First-principles data

- Cs₈S₄H₈Se₃O [Pm], nonmagnetic calculation: r²SCAN+rVV10 ρ_calc 3.92 g/cm³, cohesive energy Ec 2.99 eV atom⁻¹
- Ni₄CaO₈ [R3̄m], (011̄5) slab: r²SCAN+U+rVV10 (remark: may be polar) surface energy σ 1.1 J m-2
- Rh₆Y₂Si [Fm3̄m]: r2SCAN mean atomic volume 16 Å3/atom
- IrCrV₆ [I4/mmm]: r2SCAN largest site-resolved magnetic moment 0.89 μ_B, saturation magnetisation μ_0M_s 0.00 T, magnitude of the spin polarization at the Fermi level 0.00 %, energy advantage of parallel spin alignment over the best alternative arrangement -4 meV per magnetic atom
- Sr₄Sb₆O₁₉ [I4₁/amd]: r2SCAN enthalpy of formation -2.1 eV atom⁻¹
- Ac₃Ge₂C₁₂ [P3̄m1], (0001) slab: r²SCAN+D4 vacuum work function 3.6 eV
- W₂CsO₆F [C2]: r²SCAN+rVV10 calculated energy gap 3.1 eV
- N₃H₁₂KSn₄F₁₂ [P1]: r2SCAN mean atomic volume 13 Å3/atom
- AuAs₂ [Pbcn]: r2SCAN mean atomic volume 23 Å3/atom
- BaH2S4 [P21]: rev-vdW-DF2 mean atomic volume 21 Å3/atom
- SnSrTe₂ [Pm]: r2SCAN magnetic moment per atom 0.0 μB per atom
- VTeO4Cl [P21]: r²SCAN+D4 enthalpy of formation -1.7 eV atom⁻¹
- NbO₅As [P4/n]: r2SCAN ρ_calc 4.67 g/cm³, energy relative to competing phases -49 meV per atom, cohesive energy Ec 5.47 eV atom⁻¹
- Rh₃ScGe₂ [Imma]: LDA enthalpy of formation -0.7 eV atom⁻¹
- potassium tetratitanate [P3̄c1], face: (0 0 1): r2SCAN (remark: with most of the surface rearranged) average surface energy of the equilibrium crystal shape 0.46 J m-2, percentage of total facet area from the dominant form in the equilibrium morphology 53 %, flatness of the Wulff construction 2, elongation of the Wulff shape 1, ECS sphericity 0.81, formation energy E_f of 5 nm NPs -3.004 eV atom⁻¹
- AlTaFe₂ [I4/mmm]: r2SCAN bulk modulus 238 GPa
- Co3Pt [P2/m]: r2SCAN mean atomic volume 12 Å3/atom
- Zr2Ni2InSb [P-4m2]: LDA calculated energy gap 0.0 eV
- AuPd [I4₁/amd]: r2SCAN enthalpy of formation -0.1 eV atom⁻¹
- Cs₂SiSb₂ [Ibam]: HSE06 calculated energy gap 1.2 eV
- Ca₅Sr₂Rb₂ [Cmcm]: r²SCAN+rVV10 magnetic moment per atom 0.0 μB per atom
- Ag4Cd2Al3 [R-3m]: PBEsol shear modulus 21 GPa, Young modulus 58 GPa
- ZnBe₈Cu₃ [R3m]: r2SCAN mean atomic volume 9 Å3/atom
- Pd₁₆Hf₅ScSi₇ [I4mm]: LDA magnetic moment per atom 0.0 μB per atom